DFT results

titanium molybdenum tin sulfide TiMo₂SnS₈ (space group C2/m, no. 12) by DFT (PBEsol) => DOS near E_F (about ±0.4 eV) 0.466 states/eV per atom, modulus of rigidity (Hill average) 30.08 GPa, modulus of elasticity (Hill average) 73.99 GPa
Li4Fe3CoS8 (space group R-3m) by vdW-DF-C09 => DOS near E_F (about ±0.4 eV) 0.568 states/eV per atom, spin polarisation of the electronic states near the Fermi level -77.07 %, largest local magnetic moment (spin contribution) 0.982 Bohr magnetons
ordered NiGe₀.₁₂₅Si₀.₈₇₅ (space group Pm, no. 6), +1.2% uniaxial deformation along [001] by DFT (PBE) => DOS near E_F (about ±0.4 eV) 0.303 states/eV per atom, uniaxial normal stress (compression negative) 1.913 GPa
titanium tantalum aluminum carbide Ti₂TaAlC₂ (space group P6₃/mmc, no. 194), (0001) plane strained biaxially by -1.2% by DFT (LDA) => DOS near E_F (about ±0.4 eV) 0.353 states/eV per atom